DFT results

Formula; Space group; System; Functional; Remark; D(E) averaged from about 0.4 eV below to about 0.4 eV above EF [states/eV per atom]
1T-niobium ditelluride; P-3m1, #164; Sn_Te center, 5.56% Sn doping; MS2; doubtful: the cells may differ in a second way, such as a distortion that only some of them made, so their differences needn't come from the stated change; 0.489
CoFeMn2; Pmm2, #25; Al_Fe center, 1 in every 8 substituted; r2SCAN meta-GGA; -; 1.138